Relaxed structures from a DFT study of interstitial H in amorphous Ga-Sn-Zn oxide (Ga:Sn:Zn = 1:2:4)

They can include metastable forms and reference structures, such as a clean host or a free molecule. Learned potentials proposed many of the starting structures, and made any amorphous part.

A periodic cell (Ga10HO95Sn20Zn40, charge -1), relaxed in HSE06:
166
Lattice="12.7507 0 0 0 12.7507 0 0 0 12.7507" pbc="T T T"
O 4.198 11.928 0.142
O 7.29 6.612 0.246
Sn 9.245 6.729 0.217
Zn 0.787 8.699 0.316
O 3.938 6.902 0.427
O 0.178 1.984 0.585
Ga 3.724 0.839 0.722
Ga 5.619 10.85 0.727
Zn 8.647 0.637 0.823
O 10.113 2.006 0.936
O 10.98 7.523 0.873
O 2.189 9.895 0.898
Zn 10.956 11.017 0.858
Zn 0.787 0.161 1.001
O 2.499 3.975 1.002
O 10.051 4.992 1.053
Sn 4.149 5.067 1.08
Zn 6.626 3.138 1.277
Sn 12.039 5.764 1.346
Zn 3.568 8.551 1.343
O 7.261 9.444 1.264
O 5.112 1.77 1.412
O 0.797 7.065 1.621
O 6.738 12.042 1.692
O 12.384 11.713 1.918
O 2.417 0.419 1.958
Zn 6.904 7.557 1.971
Zn 11.725 2.428 2.089
O 5.786 4.593 2.109
O 4.702 10.004 2.088
O 7.627 1.747 2.22
O 9.97 9.879 2.255
O 8.806 7.053 2.376
Sn 8.22 10.823 2.443
Zn 3.135 11.217 2.458
O 12.543 4.212 2.605
O 9.289 12.516 2.592
Zn 1.852 4.284 2.915
Zn 9.207 5.165 2.881
O 3.484 5.398 2.949
Sn 5.967 0.764 2.998
Sn 10.43 8.137 3.043
O 11.094 6.206 3.34
O 3.056 8.174 3.26
O 12.357 8.895 3.267
Ga 12.749 10.773 3.425
Sn 1.213 7.669 3.527
O 4.386 12.514 3.567
Sn 9.035 1.515 3.735
O 11.059 1.805 3.744
O 8.727 3.6 3.741
O 6.016 7.582 3.69
Zn 5.616 9.571 3.722
Zn 2.935 1.051 3.826
Zn 4.742 4.016 3.848
O 1.821 10.793 3.89
Zn 4.232 6.815 3.965
O 7.353 10.359 4.118
O 2.809 3.095 4.169
O 5.543 2.32 4.268
O 1.085 5.857 4.298
O 7.301 0.518 4.684
Sn 12.097 5.01 4.681
O 9.9 8.546 4.933
O 11.935 11.307 4.944
O 4.453 9.853 5.218
O 4.939 5.441 5.341
O 1.868 0.958 5.435
Zn 6.599 6.723 5.399
O 1.423 8.386 5.446
O 0.177 3.328 5.45
Ga 11.236 2.25 5.556
Zn 8.638 4.237 5.573
Sn 2.525 10.02 5.647
O 10.606 4.069 5.739
Zn 7.586 11.48 5.688
O 9.466 1.539 5.759
Ga 6.389 1.876 5.839
O 8.425 6.234 5.756
Zn 10.642 10.228 5.826
Zn 0.471 12.449 5.864
Sn 2.063 2.836 6.029
O 11.74 6.298 6.265
O 7.156 3.428 6.468
Sn 9.872 7.378 6.612
O 11.843 0.85 6.735
O 9.223 11.19 6.736
O 4.085 2.779 6.786
Zn 0.299 7.664 6.792
O 1.62 11.258 6.841
Ga 4.306 4.689 6.892
Ga 5.177 9.451 6.874
O 5.806 7.7 6.963
Zn 9.844 0.177 7.143
O 11.347 8.787 7.095
O 6.609 10.524 7.106
O 2.442 4.727 7.2
O 5.922 0.839 7.28
O 3.463 9.532 7.539
Zn 11.289 4.798 7.654
O 1.254 2.506 7.92
Zn 7.12 4.173 8.215
O 9.816 5.991 8.164
Ga 12.428 1.607 8.297
O 11.15 2.949 8.318
O 5.459 5.172 8.253
O 8.822 8.407 8.254
Sn 4.556 1.573 8.442
O 1.13 7.727 8.52
Ga 7.733 9.969 8.451
Zn 2.429 11.204 8.609
Zn 11.935 9.387 8.774
Sn 5.834 7.103 8.87
O 3.126 0.314 9.072
O 9.897 0.625 9.109
Sn 1.829 4.073 9.088
Zn 2.698 8.687 9.191
O 12.566 5.072 9.252
Ga 9.781 2.433 9.406
O 8.138 3.159 9.391
O 6.4 8.969 9.413
O 0.714 10.365 9.427
O 3.587 3.029 9.469
O 0.261 0.428 9.566
O 7.95 11.339 9.66
Sn 9.249 7.036 9.763
O 7.327 6.218 9.897
O 4.195 7.507 9.868
O 11.382 7.728 10.042
O 10.808 10.624 9.988
Sn 0.489 6.788 10.131
O 5.662 1.395 10.225
O 3.336 10.314 10.205
O 2.147 5.549 10.332
Sn 1.958 1.084 10.516
O 1.072 2.877 10.617
Sn 9.506 12.079 10.675
Zn 6.523 12.391 10.717
Zn 5.044 9.477 10.764
Sn 12.582 11.444 10.791
Zn 7.312 2.281 10.891
Zn 11.399 4.616 10.855
O 10.475 2.948 11.057
Zn 4.431 2.978 11.222
O 9.759 5.741 11.227
Zn 3.254 6.784 11.412
O 1.474 7.853 11.439
Zn 10.827 9.088 11.416
O 9.048 8.276 11.473
O 8.177 0.645 11.6
Zn 6.71 5.327 11.681
O 6.332 10.787 11.746
O 11.225 12.641 11.67
O 1.404 12.309 11.786
O 3.181 1.716 11.956
O 4.907 4.627 11.956
Zn 2.853 10.744 12.028
Zn 7.901 9.723 12.147
Zn 11.414 1.685 12.2
O 7.494 3.576 12.32
O 12.606 5.086 12.309
H 4.567 9.11 12.335
O 12.222 10.021 12.302
Zn 1.18 3.525 12.498
O 9.306 11.06 12.493
Zn 9.376 3.492 12.703

A periodic cell (Ga10HO95Sn20Zn40, charge +1), relaxed in r2SCAN:
166
Lattice="12.7507 0 0 0 12.7507 0 0 0 12.7507" pbc="T T T"
O 4.266 12.031 0.025
O 7.258 6.67 0.225
Sn 9.226 6.746 0.21
Zn 0.782 8.692 0.309
O 4.044 7.034 0.377
O 0.183 2.029 0.588
Ga 3.733 0.888 0.713
Ga 5.617 10.928 0.734
Zn 8.662 0.672 0.804
O 10.99 7.561 0.827
O 2.247 9.875 0.823
O 10.109 2.039 0.921
Zn 10.956 11.06 0.851
Zn 0.774 0.228 1.016
O 2.413 4.115 0.958
Sn 4.088 5.163 1.04
O 10.05 5.007 1.053
Zn 6.663 3.148 1.198
O 7.214 9.518 1.248
Sn 12.038 5.796 1.301
O 5.053 1.901 1.464
Zn 3.552 8.514 1.456
O 0.827 7.083 1.61
O 6.72 12.122 1.665
O 12.416 11.725 1.92
O 2.469 0.342 1.975
O 5.861 4.681 2.015
Zn 6.914 7.734 1.988
O 4.626 10.073 2.034
Zn 11.702 2.452 2.082
O 7.632 1.812 2.192
O 9.976 9.93 2.272
Zn 2.882 11.112 2.303
O 8.812 7.104 2.354
Sn 8.223 10.874 2.424
O 12.525 4.221 2.559
H 6.133 5.457 2.59
O 9.293 12.569 2.569
Zn 1.818 4.269 2.898
Zn 9.224 5.219 2.909
Sn 5.987 0.877 3
O 3.533 5.335 2.95
Sn 10.423 8.171 3.059
O 11.108 6.234 3.338
O 3.039 8.134 3.294
O 12.354 8.91 3.277
O 6.09 6.927 3.478
Ga 12.69 10.791 3.456
Sn 1.174 7.633 3.56
O 4.516 12.456 3.645
Sn 9.049 1.562 3.734
O 8.713 3.643 3.748
O 11.07 1.827 3.751
Zn 5.328 10.595 3.785
Zn 2.908 0.906 3.862
O 1.787 10.782 3.91
Zn 4.524 3.96 4.015
Zn 4.226 6.825 4.019
O 2.73 2.999 4.139
O 7.242 10.487 4.082
O 5.543 2.393 4.291
O 1.113 5.784 4.276
O 7.307 0.59 4.682
Sn 12.089 4.979 4.67
O 9.875 8.597 4.951
O 11.852 11.339 4.958
O 4.401 9.738 5.191
Zn 6.607 6.617 5.34
O 0.165 3.272 5.442
O 4.817 5.412 5.392
O 1.907 0.852 5.494
O 1.411 8.312 5.483
Ga 11.235 2.223 5.588
Zn 8.648 4.253 5.601
O 8.453 6.231 5.715
Sn 2.484 9.965 5.693
Zn 7.578 11.563 5.678
O 9.464 1.509 5.783
O 10.6 4.047 5.752
Ga 6.402 1.941 5.871
Zn 10.652 10.213 5.904
Zn 0.437 12.413 5.9
Sn 2.034 2.768 6.051
O 11.757 6.279 6.256
O 7.134 3.51 6.495
Sn 9.886 7.373 6.605
O 11.818 0.8 6.763
O 4.064 2.759 6.808
Ga 5.201 9.412 6.848
Zn 0.317 7.596 6.866
O 5.785 7.638 6.87
O 9.152 11.126 6.865
O 1.497 11.153 6.885
Ga 4.234 4.683 6.96
O 6.577 10.573 7.024
O 11.393 8.781 7.112
Zn 9.829 0.153 7.17
O 2.368 4.697 7.212
O 5.964 0.848 7.281
Zn 11.284 4.778 7.644
O 3.486 9.536 7.587
O 1.224 2.438 7.94
O 9.817 5.963 8.158
O 8.871 8.418 8.203
Ga 12.383 1.565 8.334
O 11.123 2.929 8.307
Zn 7.101 4.233 8.265
O 5.37 5.151 8.336
Ga 7.877 10.075 8.271
Sn 4.56 1.526 8.453
O 1.117 7.666 8.599
Zn 2.396 11.191 8.608
Sn 5.841 7.105 8.811
Zn 11.99 9.333 8.813
O 3.135 0.236 9.079
O 9.897 0.602 9.128
Sn 1.75 4.059 9.089
O 12.556 5.052 9.242
O 6.476 8.995 9.193
Zn 2.612 8.698 9.262
Ga 9.74 2.422 9.389
O 8.085 3.117 9.381
O 3.478 2.914 9.518
O 0.767 10.309 9.501
O 0.264 0.383 9.578
Sn 9.261 7.05 9.742
O 7.912 11.29 9.703
O 7.328 6.196 9.841
O 4.287 7.644 9.941
O 10.823 10.612 10.006
O 11.389 7.715 10.084
O 5.617 1.344 10.268
Sn 0.473 6.724 10.256
Zn 5.106 9.636 10.335
O 3.35 10.301 10.265
O 2.184 5.507 10.368
Sn 1.974 1.119 10.493
O 0.961 2.863 10.614
Sn 9.491 12.055 10.696
Zn 11.338 4.599 10.808
Sn 12.584 11.444 10.815
Zn 6.482 12.318 10.764
Zn 7.27 2.248 10.885
O 10.445 2.927 11.046
Zn 4.402 3.018 11.225
O 9.714 5.721 11.216
Zn 3.284 6.791 11.371
O 1.542 7.873 11.449
O 9.041 8.291 11.448
Zn 10.841 9.066 11.468
O 8.101 0.602 11.623
Zn 6.717 5.377 11.65
O 6.173 10.578 11.719
O 11.208 12.622 11.741
O 1.416 12.342 11.816
O 3.111 1.81 12.011
O 4.9 4.656 11.979
Zn 2.837 10.865 12.009
Zn 7.87 9.691 12.107
Zn 11.425 1.696 12.184
O 12.604 5.219 12.186
O 7.481 3.605 12.267
O 12.233 10.022 12.341
Zn 1.162 3.558 12.437
O 9.251 11.044 12.525
Zn 9.369 3.527 12.678

A periodic cell (Ga10HO95Sn20Zn40, charge +1), relaxed in HSE06:
166
Lattice="12.7507 0 0 0 12.7507 0 0 0 12.7507" pbc="T T T"
O 4.253 12.01 0.038
O 7.292 6.703 0.21
Sn 9.248 6.758 0.206
Zn 0.765 8.683 0.293
O 4.011 7.013 0.376
O 0.168 2.005 0.601
Ga 3.736 0.872 0.718
Ga 5.619 10.926 0.738
Zn 8.66 0.671 0.813
O 10.993 7.551 0.849
O 2.243 9.855 0.8
O 10.094 2.045 0.921
Zn 10.956 11.026 0.86
Zn 0.768 0.215 1.036
O 2.436 4.092 0.969
Sn 4.09 5.155 1.036
O 10.041 5.019 1.05
Zn 6.652 3.136 1.21
Sn 12.029 5.791 1.329
O 7.218 9.527 1.26
O 5.058 1.874 1.469
Zn 3.541 8.504 1.456
O 0.805 7.08 1.625
O 6.717 12.114 1.677
O 5.897 4.737 1.929
O 12.419 11.695 1.928
O 2.471 0.331 1.977
Zn 6.935 7.722 1.993
O 4.623 10.064 2.025
Zn 11.684 2.462 2.086
O 7.627 1.804 2.21
O 9.96 9.916 2.287
Zn 2.872 11.095 2.277
O 8.826 7.105 2.356
Sn 8.219 10.873 2.429
O 12.516 4.224 2.583
H 6.12 5.454 2.583
O 9.274 12.565 2.584
Zn 1.827 4.269 2.902
Zn 9.228 5.21 2.897
O 3.567 5.3 2.948
Sn 5.992 0.871 3.006
Sn 10.421 8.161 3.065
O 11.106 6.229 3.347
O 3.032 8.101 3.286
O 12.346 8.896 3.291
O 6.096 6.922 3.486
Ga 12.697 10.774 3.467
Sn 1.17 7.635 3.555
O 4.527 12.462 3.649
Sn 9.044 1.558 3.742
O 11.058 1.816 3.75
O 8.724 3.632 3.743
Zn 5.325 10.597 3.772
Zn 2.911 0.898 3.874
O 1.795 10.761 3.902
Zn 4.232 6.802 4.013
Zn 4.5 3.941 4.068
O 7.242 10.492 4.076
O 2.714 3.001 4.162
O 5.54 2.381 4.291
O 1.101 5.797 4.272
O 7.305 0.593 4.685
Sn 12.092 4.98 4.674
O 9.877 8.573 4.953
O 11.87 11.319 4.97
O 4.405 9.738 5.183
Zn 6.613 6.623 5.345
O 4.806 5.406 5.413
O 1.892 0.868 5.494
O 0.166 3.283 5.452
O 1.419 8.326 5.464
Ga 11.234 2.223 5.578
Zn 8.653 4.249 5.59
O 10.61 4.045 5.743
O 8.454 6.226 5.749
Sn 2.5 9.962 5.679
Zn 7.586 11.553 5.675
O 9.47 1.502 5.773
Ga 6.397 1.926 5.869
Zn 10.637 10.206 5.892
Zn 0.439 12.409 5.914
Sn 2.023 2.77 6.06
O 11.749 6.277 6.251
O 7.152 3.477 6.487
Sn 9.886 7.369 6.613
O 11.822 0.814 6.768
O 4.034 2.767 6.816
Zn 0.302 7.615 6.827
Ga 5.216 9.407 6.832
O 5.796 7.639 6.88
O 9.157 11.136 6.861
O 1.547 11.164 6.865
Ga 4.221 4.688 6.981
O 6.585 10.566 7.023
O 11.382 8.777 7.106
Zn 9.829 0.165 7.182
O 2.363 4.703 7.231
O 5.917 0.86 7.281
Zn 11.282 4.781 7.648
O 3.505 9.531 7.558
O 1.224 2.456 7.946
Zn 7.096 4.2 8.247
O 9.833 5.986 8.168
O 8.875 8.419 8.208
Ga 12.387 1.585 8.332
O 11.123 2.935 8.319
O 5.395 5.163 8.323
Ga 7.875 10.072 8.275
Sn 4.536 1.538 8.46
O 1.13 7.712 8.552
Zn 2.391 11.201 8.614
Sn 5.861 7.106 8.811
Zn 11.982 9.368 8.794
O 3.11 0.269 9.096
O 9.873 0.614 9.14
Sn 1.763 4.06 9.098
Zn 2.684 8.672 9.19
O 6.469 8.996 9.181
O 12.563 5.064 9.254
Ga 9.749 2.433 9.407
O 8.096 3.127 9.389
O 3.509 2.958 9.5
O 0.741 10.363 9.485
O 0.243 0.422 9.604
Sn 9.258 7.058 9.744
O 7.921 11.286 9.704
O 7.335 6.228 9.856
O 4.304 7.628 9.933
O 10.815 10.636 9.997
O 11.401 7.727 10.056
O 5.618 1.345 10.248
Sn 0.485 6.764 10.171
O 3.349 10.284 10.244
O 2.174 5.544 10.32
Zn 5.114 9.628 10.345
Sn 1.954 1.115 10.517
O 1.01 2.878 10.626
Sn 9.485 12.062 10.697
Zn 11.361 4.626 10.839
Sn 12.566 11.463 10.812
Zn 6.493 12.32 10.754
Zn 7.271 2.245 10.878
O 10.457 2.949 11.052
Zn 4.386 3.017 11.224
O 9.736 5.752 11.217
Zn 3.262 6.801 11.365
O 1.503 7.85 11.438
O 9.057 8.298 11.443
Zn 10.842 9.086 11.421
O 8.101 0.598 11.62
Zn 6.718 5.377 11.683
O 6.172 10.579 11.723
O 11.195 12.63 11.726
O 1.402 12.336 11.808
O 3.127 1.778 12.003
O 4.897 4.648 11.985
Zn 2.828 10.859 11.987
Zn 7.878 9.694 12.122
Zn 11.406 1.695 12.195
O 7.476 3.592 12.274
O 12.592 5.149 12.266
O 12.223 10.031 12.32
Zn 1.136 3.553 12.479
O 9.257 11.052 12.519
Zn 9.366 3.535 12.674

A periodic cell (Ga10HO95Sn20Zn40, charge +1), relaxed in r2SCAN:
166
Lattice="12.7507 0 0 0 12.7507 0 0 0 12.7507" pbc="T T T"
O 7.247 6.608 0.229
Sn 9.22 6.692 0.216
Zn 0.755 8.659 0.285
O 4.084 7.101 0.396
O 0.197 2.017 0.576
Ga 3.761 0.853 0.701
Ga 5.577 10.888 0.718
Zn 8.678 0.716 0.754
O 10.969 7.523 0.847
O 2.192 9.871 0.8
O 10.13 2.062 0.909
Zn 10.935 11.065 0.864
Zn 0.762 0.218 1.036
O 2.495 4.152 0.959
O 10.053 4.961 1.047
Sn 4.17 5.24 1.106
O 7.181 9.434 1.244
Zn 6.612 3.171 1.262
Sn 12.036 5.768 1.299
O 5.06 1.817 1.51
Zn 3.498 8.527 1.465
O 0.811 7.07 1.613
O 6.673 12.035 1.7
O 12.422 11.685 1.92
O 2.478 0.318 1.962
Zn 6.859 7.541 1.992
O 4.546 10.113 2.026
Zn 11.701 2.461 2.079
O 5.784 4.623 2.107
O 7.653 1.776 2.151
O 9.96 9.868 2.291
Sn 8.217 10.83 2.31
Zn 2.763 11.084 2.285
O 8.785 7.02 2.367
O 9.355 12.484 2.368
O 12.566 4.202 2.538
Zn 1.896 4.324 2.915
Zn 9.185 5.131 2.895
Sn 6.034 0.841 3.03
O 3.499 5.541 2.974
Sn 10.401 8.108 3.068
O 11.096 6.181 3.337
O 2.993 8.248 3.322
O 12.327 8.868 3.308
Ga 12.64 10.754 3.469
Sn 1.173 7.608 3.567
Sn 9.051 1.455 3.698
O 11.075 1.733 3.72
O 4.532 12.501 3.732
Zn 2.938 0.947 3.821
O 8.753 3.556 3.767
Zn 4.752 4.07 3.825
O 6.131 7.617 3.752
Zn 5.179 10.637 3.768
O 1.734 10.809 3.935
Zn 4.326 6.982 3.98
O 7.194 10.261 4.035
O 2.881 3.057 4.124
H 7.096 9.277 4.102
O 5.716 2.411 4.299
O 1.099 5.767 4.296
O 7.46 0.238 4.407
Sn 12.079 4.946 4.663
O 9.832 8.564 4.955
O 11.821 11.327 4.973
O 4.36 9.795 5.23
O 4.941 5.432 5.33
O 0.183 3.234 5.366
Zn 6.642 6.647 5.382
O 1.928 0.895 5.451
Ga 11.22 2.176 5.547
O 1.383 8.294 5.501
Zn 8.628 4.163 5.607
O 8.47 6.174 5.703
Sn 2.434 9.959 5.701
O 9.443 1.454 5.754
O 10.607 3.989 5.759
Zn 7.521 11.621 5.753
Zn 10.636 10.178 5.915
Zn 0.449 12.434 5.851
Sn 2.066 2.81 5.988
Ga 6.041 2.234 6.07
O 11.746 6.236 6.26
O 7.107 3.62 6.623
Sn 9.881 7.323 6.603
O 11.821 0.792 6.743
O 4.248 2.786 6.806
Ga 4.314 4.737 6.901
Zn 0.301 7.556 6.875
O 5.732 7.636 6.903
Ga 5.145 9.402 6.871
O 9.126 11.091 6.865
O 1.486 11.192 6.878
O 6.576 10.511 7.005
O 2.438 4.639 7.144
O 11.375 8.741 7.117
Zn 9.816 0.128 7.162
O 5.946 0.817 7.239
Zn 11.274 4.723 7.642
O 3.432 9.519 7.608
O 1.234 2.444 7.891
O 9.807 5.902 8.158
O 8.86 8.356 8.2
Ga 12.395 1.555 8.31
O 11.111 2.892 8.334
Ga 7.88 10.018 8.263
Zn 7.167 4.366 8.398
O 5.32 5.178 8.37
Sn 4.605 1.449 8.54
O 1.077 7.642 8.619
Zn 2.386 11.174 8.601
Sn 5.813 7.102 8.835
Zn 11.997 9.272 8.826
Sn 1.771 4.036 9.05
O 3.101 0.226 9.084
O 9.876 0.553 9.119
O 12.571 5.014 9.229
O 6.482 8.969 9.222
Zn 2.554 8.689 9.324
Ga 9.711 2.369 9.398
O 8.051 3.053 9.415
O 3.515 2.897 9.501
O 0.765 10.287 9.5
O 0.243 0.389 9.591
Sn 9.287 6.996 9.745
O 7.917 11.225 9.691
O 7.337 6.121 9.791
O 4.273 7.656 9.971
O 10.83 10.583 9.978
O 11.377 7.676 10.112
O 5.666 1.16 10.248
O 2.215 5.478 10.328
Sn 0.471 6.672 10.281
Zn 5.074 9.594 10.347
O 3.334 10.302 10.263
Sn 1.959 1.095 10.514
O 1.012 2.871 10.622
Sn 9.484 11.998 10.685
Zn 6.486 12.205 10.743
Zn 11.356 4.533 10.799
Sn 12.572 11.416 10.815
Zn 7.205 2.172 10.907
O 10.441 2.881 11.044
O 9.706 5.65 11.221
Zn 4.138 3.257 11.285
Zn 3.335 6.722 11.392
O 1.564 7.826 11.448
O 9.014 8.207 11.44
Zn 10.773 9.084 11.477
O 8.116 0.532 11.628
Zn 6.726 5.321 11.633
O 6.157 10.505 11.724
O 1.396 12.331 11.823
O 11.186 12.581 11.758
O 4.838 4.835 11.915
O 3.128 1.805 12.011
Zn 2.819 10.852 12.003
Zn 7.823 9.583 12.103
Zn 11.427 1.661 12.186
O 12.616 5.208 12.168
O 7.424 3.545 12.275
O 12.216 9.992 12.329
Zn 1.194 3.552 12.484
O 9.277 10.88 12.459
Zn 9.332 3.507 12.641
O 4.266 12.012 12.72

A periodic cell (Ga10HO95Sn20Zn40, charge +1), relaxed in HSE06:
166
Lattice="12.7507 0 0 0 12.7507 0 0 0 12.7507" pbc="T T T"
O 7.274 6.606 0.24
Sn 9.235 6.697 0.219
Zn 0.738 8.653 0.273
O 4.062 7.081 0.395
O 0.182 1.998 0.585
Ga 3.759 0.832 0.704
Ga 5.578 10.888 0.719
Zn 8.677 0.715 0.765
O 2.188 9.853 0.781
O 10.116 2.069 0.905
O 10.967 7.512 0.867
Zn 10.936 11.031 0.872
O 2.509 4.127 0.967
O 10.047 4.97 1.049
Zn 0.755 0.208 1.055
Sn 4.157 5.231 1.107
O 7.193 9.445 1.244
Zn 6.591 3.145 1.253
Sn 12.029 5.766 1.322
O 5.07 1.775 1.507
Zn 3.485 8.516 1.463
O 0.791 7.069 1.63
O 6.671 12.022 1.713
O 12.421 11.661 1.93
O 2.477 0.307 1.964
Zn 6.887 7.557 2.001
O 4.548 10.098 2.013
Zn 11.681 2.471 2.08
O 5.755 4.595 2.095
O 7.651 1.768 2.168
O 9.943 9.853 2.303
Sn 8.214 10.828 2.32
Zn 2.757 11.067 2.264
O 8.8 7.023 2.373
O 9.34 12.473 2.378
O 12.553 4.209 2.558
Zn 1.897 4.33 2.923
Zn 9.197 5.122 2.89
Sn 6.041 0.832 3.037
O 3.495 5.544 2.965
Sn 10.401 8.1 3.075
O 11.092 6.177 3.347
O 2.986 8.236 3.32
O 12.321 8.858 3.32
Ga 12.649 10.742 3.48
Sn 1.171 7.613 3.566
Sn 9.042 1.454 3.707
O 11.058 1.728 3.718
O 4.541 12.5 3.728
Zn 2.948 0.946 3.83
O 8.754 3.547 3.768
Zn 4.749 4.064 3.826
O 6.137 7.615 3.753
Zn 5.173 10.636 3.753
O 1.742 10.792 3.928
Zn 4.33 6.974 3.975
O 7.196 10.252 4.028
O 2.875 3.068 4.138
H 7.087 9.274 4.09
O 5.698 2.386 4.304
O 1.08 5.787 4.298
O 7.466 0.233 4.405
Sn 12.078 4.951 4.668
O 9.841 8.54 4.96
O 11.843 11.311 4.987
O 4.363 9.802 5.226
O 4.944 5.428 5.331
O 1.918 0.921 5.448
O 0.185 3.251 5.372
Zn 6.643 6.652 5.386
Ga 11.217 2.179 5.538
O 1.389 8.313 5.488
Zn 8.624 4.157 5.604
O 9.45 1.448 5.747
O 10.615 3.989 5.75
O 8.466 6.171 5.743
Sn 2.447 9.961 5.688
Zn 7.542 11.604 5.745
Zn 10.633 10.169 5.91
Zn 0.458 12.438 5.863
Sn 2.064 2.825 5.988
Ga 6.008 2.228 6.077
O 11.736 6.235 6.259
O 7.108 3.585 6.62
Sn 9.881 7.318 6.615
O 11.83 0.81 6.745
O 4.23 2.797 6.805
Zn 0.288 7.572 6.842
Ga 4.314 4.739 6.899
O 5.74 7.642 6.911
Ga 5.159 9.401 6.856
O 9.137 11.097 6.862
O 1.541 11.21 6.859
O 6.588 10.504 7.001
O 2.442 4.642 7.148
O 11.366 8.735 7.118
Zn 9.822 0.138 7.171
O 5.892 0.823 7.253
Zn 11.275 4.727 7.647
O 3.449 9.515 7.583
O 1.242 2.466 7.891
O 9.824 5.922 8.173
O 8.865 8.354 8.208
Ga 12.409 1.578 8.304
O 11.117 2.898 8.341
O 5.345 5.197 8.345
Ga 7.88 10.014 8.265
Zn 7.16 4.343 8.386
Sn 4.584 1.462 8.559
O 1.08 7.686 8.587
Zn 2.383 11.188 8.608
Sn 5.833 7.105 8.831
Zn 11.997 9.294 8.817
O 3.078 0.26 9.111
O 9.855 0.566 9.128
Sn 1.795 4.039 9.051
O 12.583 5.024 9.24
Zn 2.622 8.664 9.246
O 6.479 8.97 9.213
Ga 9.725 2.381 9.41
O 8.068 3.066 9.423
O 3.558 2.95 9.482
O 0.744 10.34 9.485
O 0.224 0.429 9.613
O 7.929 11.22 9.691
O 7.341 6.142 9.801
Sn 9.284 6.999 9.751
O 4.29 7.642 9.961
O 10.825 10.603 9.967
O 11.384 7.682 10.097
O 5.67 1.159 10.236
Sn 0.481 6.704 10.215
O 3.332 10.283 10.242
O 2.213 5.515 10.276
Zn 5.079 9.584 10.357
Sn 1.934 1.091 10.543
O 1.068 2.889 10.628
Sn 9.483 12.005 10.682
Zn 6.5 12.208 10.733
Zn 11.373 4.562 10.825
Sn 12.554 11.431 10.811
Zn 7.216 2.164 10.896
O 10.456 2.902 11.046
O 9.719 5.672 11.226
Zn 4.119 3.251 11.296
Zn 3.318 6.732 11.387
O 1.529 7.796 11.449
O 9.019 8.202 11.441
Zn 10.762 9.106 11.439
O 8.121 0.524 11.629
Zn 6.721 5.321 11.656
O 6.155 10.508 11.725
O 11.176 12.588 11.74
O 1.378 12.323 11.818
O 4.834 4.821 11.934
O 3.14 1.772 12.003
Zn 2.807 10.843 11.981
Zn 7.831 9.593 12.106
Zn 11.409 1.661 12.193
O 12.609 5.159 12.234
O 7.42 3.534 12.277
O 12.207 10 12.309
O 9.295 10.875 12.436
Zn 1.163 3.556 12.519
Zn 9.331 3.518 12.633
O 4.25 11.987 12.731
